- interstitial oxygen near the interface between amorphous Al₂O₃ and the underlying amorphous InGa₃Zn₂O₈, 3.6 Å into the amorphous Al2O3 from interface 1, bonded to 1 Al + 1 O at charge +1, bonded to 4 Al at charge -2: hybrid DFT (HSE06) (remark: one site in one model; this method missed its lab check; includes rebonding) vertical level above valence band of amorphous InGa3Zn2O8 (charge +1 to 0) 3.14 eV, relaxation energy after the vertical transition (charge +1 to 0) 2.15 eV, mass-weighted displacement ΔQ between the charge states (+1/0) 8.4 amu^½ Å